Simulation summary

Compound & Space group & System & Functional & Result \\
\hline
Mo3Ni & Pm-3m & - & GGA-PBEsol & bulk modulus B_0 264 GPa \\
ordered Mg0.5Zn0.5O & Cm & uniaxially strained by -1% along [100] & rigid-ion Morse (force field) & elastic strain energy 0.297 meV/atom; uniaxial stress (tension positive) -0.810 GPa \\
ZrHfGe2Si2 & C2 & -1.5% uniaxial strain along [001] & GGA-PBEsol & V/N 16.5 Å³ per atom \\
SiRu & R-3m & - & DFT-LDA & electronic DOS in a window of about ±0.2 eV centered on the Fermi energy 0.529 states/eV per atom; average band velocity magnitude at E_F 6.297 10⁵ m/s \\